Computed values

interstitial H near the interface of pseudomorphic Ge on Si(001), 7.3 Å deep on the Ge side of interface 1, 2 Ge bonds for q = +1, 1 Ge bonds for q = -1, E_F = E_VBM(Ge), μ from H₂ molecules by DFT-HSE06 (remark: one site in one model; not checked against measurements) -> formation energy (q = +1) 1.79 eV, formation energy (q = -1) 1.79 eV
SiHCl2 adsorbed on Ni-terminated δ-Ni2Si(100) (axes b < a < c) precovered with 22.9 Ni per nm², 1.05 nm² of surface per periodic cell by r²SCAN+rVV10//rev-vdW-DF2 (remark: the same calculation in rev-vdW-DF2 missed its lab check on clean surfaces; may include the slab's own magnetism) -> formation energy E_f with respect to gaseous HCl, SiH₄ and H₂ -4.37 eV, adsorption energy penalty vs. the clean surface (positive = weaker binding) -0.61 eV